Computed values

crystal; symmetry; theory; remark; result
MnRh2Pd6; C2/m; PBEsol; not the ground state; magnetic moment 0.39 Bohr magnetons per atom
AgCO₃; No. 167; MACE-MPA-0 (machine-learned potential); -; E_form -1.00 eV per atom
Mg₄ZnS₄Se; No. 160; r2SCAN; -; E_form -1.49 eV per atom
Eu₂SiN₂O₂; No. 164; PBEsol; -; E_form -1.62 eV per atom